Simulation summary

When the Cl-transfer step from adsorbed SiCl(CH3)3 to the Mo(110) surface, SiCl(CH3)3* → Si(CH3)3* + Cl* is calculated with harmonic transition-state theory on RPBE//rev-vdW-DF2, the log10 of the reverse rate coefficient in s⁻¹ per surface site at 300 °C, for unit coverages of the reacting species is -0.9 and the log10 of the reaction probability per incident gas molecule at 300 °C is -11.2.

We ran ωB97M-V//ωB97X-D3(BJ) on the reaction Nb(SiH3)F4(g) → NbF4(g) + SiH3(g) (remark: not checked against measurements) and found that its BDE at 0 K is 1.75 eV.

When the gas-phase reaction MoCl5 + SiF(OSiH3)3 → MoCl4F + SiCl(OSiH3)3 (second reactant: a molecular model of a fluoride; surface modeled: silica) is calculated with transition-state theory with Eckart tunneling on PBE0-D3(BJ)//ωB97X-D3(BJ) (remark: not checked against measurements), the common logarithm of the high-pressure limiting rate coefficient in cm³ molecule⁻¹ s⁻¹ at 100 °C is -28.5, the common logarithm of the high-pressure limiting rate coefficient in cm³ molecule⁻¹ s⁻¹ at 200 °C is -26.0, the common logarithm of the high-pressure limiting rate coefficient in cm³ molecule⁻¹ s⁻¹ at 300 °C is -24.3 and the common logarithm of the high-pressure limiting rate coefficient in cm³ molecule⁻¹ s⁻¹ at 400 °C is -23.1.

We ran ωB97X-D3(BJ) on gaseous MoCp2(NH2)⁻ (singlet, anion of: amidobis(cyclopentadienyl)molybdenum) and found that its zero point energy (ZPE) is 5.254 eV.

We ran r²SCAN+rVV10 on Sn(NMe2)4 adsorbed on bare amorphous InGaZnO4 (0.86 intact molecules per nm²) (remark: one small patch, and a learned potential made the glass) and found that its shortest adsorbate–surface Sn–O distance is 2.08 angstrom, its shortest adsorbate–surface N–In distance is 2.20 angstrom, its shortest adsorbate–surface N–Ga distance is 2.05 angstrom, its shortest adsorbate–surface N–Zn distance is 2.03 angstrom, its largest change in tin-nitrogen bond length on adsorption is 0.362 angstrom and its largest change in carbon-nitrogen bond length on adsorption is 0.033 angstrom.

When the reaction CH3CH2CH2* → CH3CH2CH* + H* on N/Ti-terminated TiN(100) is calculated with optB88-vdW//rev-vdW-DF2 (remark: the same calculation in rev-vdW-DF2 missed its lab check), the activation barrier relative to the adsorbed reactant is 1.99 eV.

We ran r²SCAN+rVV10 on SiH3Cl on unpassivated, bare Ir(111) (coverage 0.98 per nm², reacted: split into SiCl (on Ir) and 3 × H (on Ir), 3 Si-H bonds opened) and found that its net atomic (Bader) charge on the original adsorbate atoms is 1.22 e and its adsorption-induced work function change is -0.45 eV.

When a defect pair of an Al-site vacancy and Ge substituting for Al (VAl–GeAl) in corundum (alumina) (charge 0, spin 1, about C1 symmetry, nucleus: O with 4 Al at 1.86 to 2.04 Å, 2.3 Å from the atom with the most spin, mean of 2 alike) is calculated with PBEsol on HSE06 geometries (remark: the ground state is unsure), the ¹⁷O hyperfine coupling (A_xx + A_yy + A_zz)/3 is -11.0 MHz, the axial component of the ¹⁷O hyperfine tensor, (A∥ − A_iso)/2 is -11.8 MHz, the ¹⁷O quadrupole coupling constant is 3.14 MHz and the site spin magnetisation (Voronoi-cell integration) is 0.144 electrons.

When Mg-doped polar orthorhombic Hf0.5Zr0.5O2 (Pca2₁) with Mg on 6.25% of cation sites and charge-compensating vacancies on 3.12% of O sites (zero stress, single Hf15Zr15Mg2O62 SQS, homogeneous polarization switching via Pbcm, O ions crossing the cation planes) is calculated with r²SCAN+rVV10, the average volume per cation in the transition-state structure is 32.85 Å³ and the theoretical bandgap (at the transition state) is 3.84 eV.

When initially bare wurtzite ZnO(10-10), after adsorbing 6.0 H per nm² (1.34 nm² cell) is calculated with HSE06//r²SCAN+rVV10, the energy of the highest occupied electronic state in the slab's upper half, with the vacuum level at zero is -3.95 eV and the conduction band edge of the slab's upper half on the absolute (vacuum) scale is -3.74 eV.

When a surface Hf atom (bonded to 7 O; 1.8 Å below the adsorbate-free surface's top heavy atom) beside reacted tBuCOOH (split into C5H9O2 (on Hf) and H (on O)) on (-111)-oriented monoclinic HfO2 after surface hydroxylation (2.3 × 10¹⁴ terminal and 2.3 × 10¹⁴ bridging OH groups/cm²) (areal coverage of 0.76 per square nanometer) is calculated with HSE06 ΔSCF on r²SCAN+rVV10 geometries (remark: its lab check passed, but had no case like this; other products may be lower; less sure for a transition metal in a compound), the binding energy offset of the hafnium 4f7/2 photoemission peak from the substrate's own peak is 0.18 eV.

When a single chlorine solute atom on a substitutional site 2.2 Å below the (111) surface of rhodium is calculated with BEEF-vdW on rescaled rev-vdW-DF2 geometries (remark: the same calculation in rev-vdW-DF2 missed its lab check on pure metals), the E_f(Cl_Rh) vs. HCl(g) − 0.5 H2(g) and solid Rh is 3.50 eV and the segregation energy ΔE_seg referenced to a like site 4.3 Å beneath the surface (negative values favour this site) is -0.04 eV.

When dissociative electron attachment to gas-phase MnOCl2 yielding Cl⁻ and MnOCl is calculated with CCSD(T)//ωB97X-D3(BJ) (remark: not checked against measurements; some of this molecule's thresholds have a large triples correction; spin-contaminated), the E_th (thermochemical, 0 K) is -0.59 eV.

We ran r²SCAN with semicore states on an O atom (bonded to 2 Ga and 1 Zn at 1.83 to 2.11 Å) in amorphous In-Ga-Zn oxide (In:Ga:Zn = 1:1:2) (defect-free, quenched sample 6) (remark: such values missed their lab check; a learned potential made the glass) and found that its ¹⁷O C_Q is -4.09 MHz.

We ran transition-state theory on optB88-vdW//r²SCAN+rVV10 on HfCl4 adsorbed on a full inhibitor layer of butylamine (bound by BuNH2 → C4H10N* + ½ H2; 6.1 per nm²) on clean Cu(111) surface (1.48 nm² slab cell, gas phase at 10 Pa) (remark: not checked against measurements; with estimated vibrations) and found that its log10(θ) at adsorption-desorption equilibrium for the intact molecule, 250 °C, reactions ignored is -9.5.

We ran r²SCAN-D4//ωB97X-D3(BJ) on the gas-phase dissociative electron attachment e⁻ + TaMe4 → TaMe3 + CH3⁻ (remark: not checked against measurements; a structure keeps a stray imaginary mode; a ground state's spin is unsure) and found that its E_th (thermochemical, 0 K) is 3.03 eV.